Task: estimate the DFT (r2SCAN) result for Cu5Au6Ga (Immm).
Answer: mean Bader basin volume (Cu) 11.0 Å³, mean Bader basin volume (Au) 18.5 Å³ and mean Bader basin volume (Ga) 11.7 Å³

Q: What does hybrid DFT (HSE06) give for Sr2Fe(BO3)2 (C2/m)?
A: The sizes of the largest moments within atomic spheres (Fe) is 3.49 μB.

Task: estimate the r2SCAN+rVV10 shifted to the HSE06 gap result for MgTlSb (Pnma).
Answer: refractive index at 589 nm (along a) 5.79, refractive index at 589 nm (along b) 5.49 and refractive index at 589 nm (along c) 5.94

Q: What does DFT (r2SCAN) give for ThCr2Si2-type SrPd2Sb2 (I4/mmm)?
A: The density is 7.59 g/cm³.

Q: What does DFT (r2SCAN) give for Hf3B2Bi (P63/mmc)?
A: The field gradient Vzz (B) is 0.10 ×10²¹ V/m², the field gradient's asymmetry (B) is 0.00, the quadrupole coupling size (B) is 0.101 MHz, the highest NQR line (B) is 0.050 MHz, the field gradient Vzz (Bi) is -66.5 ×10²¹ V/m² and the field gradient's asymmetry (Bi) is 0.00.

Task: estimate the DFT (r2SCAN) result for IrGa2Ge (Cmcm).
Answer: states at Fermi level with spin-orbit coupling 0.26 per eV per atom

Task: estimate the DFT (r2SCAN) result for TiIr4Zn2Ga (P4/mmm).
Answer: interband ε2 (3 eV) 22 and interband ε2 (5 eV) 9.0

Task: estimate the r2SCAN+U result for KCoP3O9 (P-6c2).
Answer: bulk modulus 68 GPa

Task: estimate the DFT (r2SCAN) result for MnRh5Ga4 (P4/mmm).
Answer: nearest neighbours (Rh–Ga) 2.54 Å and nearest neighbours (Mn–Rh) 2.66 Å

Task: estimate the r2SCAN+rVV10 result for TaTe3 (Cmcm).
Answer: mean Bader basin volume (Ta) 15.1 Å³ and mean Bader basin volume (Te) 30.8 Å³

Q: What does r2SCAN+rVV10 give for BaAu2SbSe4 (I222)?
A: The magnetisation is 0.043 T and the spin polarisation at Fermi level is 15 %.

Q: What does r2SCAN+rVV10 give for PaHBr2 (P63/mmc)?
A: The sunlight absorbed by an opaque piece is 76 %, the daylight through a 10 nm film is 92 %, the width of hyperbolic range is 0.07 eV and the mean interband ε2 from 800 to 2500 nm is 8.6.

Task: estimate the DFT (r2SCAN) result for SnNbF6 (C2/m).
Answer: mean spins with what they induce (Nb) 1 μB

Task: estimate the r2SCAN+rVV10 result for FrRb3I4 (Cmmm).
Answer: volume 52 Å³ per atom

Q: What does r2SCAN+rVV10 give for SnF4 (P21/c)?
A: The field gradient Vzz (Sn) is -26.9 ×10²¹ V/m² and the field gradient's asymmetry (Sn) is 0.13.

Task: estimate the DFT (r2SCAN) result for ZrNiAl (P-62m).
Answer: plasma frequency 2.84 eV, rms Fermi velocity 3.94 ×10⁵ m/s, resistivity times mean free path 24.7 ×10⁻¹⁶ Ω m², lowest plasma frequency 1.12 eV, highest plasma frequency 4.66 eV and resistivity times mean free path along best axis 9.40 ×10⁻¹⁶ Ω m²